Calculated properties

crystal; symmetry; system; functional; remark; result
monoclinic GeNi2Ru2Si3Sr2; C2, monoclinic; (001)-plane biaxial strain: +0.75%; r²SCAN; -; "lattice constant a 5.750 Å; lattice constant b 10.97 Å; lattice constant c 5.690 Å; density 6.031 g/cm³; mean distance to the nearest neighbour 2.514 Å; shortest distance from Ru to its first shell of neighbours 2.328 Å"
cubic MgOSc3; Pm-3m, cubic; +1.5% shear deformation between [110] and [001]; PBEsol; -; lowest optical phonon at the zone centre (negative if imaginary) 199.1 cm⁻¹
Li2CdZnP2; R3m; -; PBEsol; -; volume 17 Å³/atom
orthorhombic Ba4OP2; Cmce, orthorhombic; (001)-plane biaxial strain: -0.5%; HSE06; -; computed band gap 1.6 eV
tetragonal BeCdTe4Zn2; P-42m, tetragonal; -; r²SCAN; without LO-TO splitting; highest zone-center phonon 398 cm-1
tetragonal Mn3Nb2Ti; P4/mmm, tetragonal; -; SevenNet-l3i5 (machine-learned potential); -; formation energy -0.2 eV/atom
C2F6S; P21/m; at 1 GPa; r2SCAN+D3(BJ); -; volume 13 Å³/atom
tetragonal NiTi2; I4/mmm, tetragonal; -; HSE06; -; lowest optical phonon at the zone centre (negative if imaginary) 169.8 cm⁻¹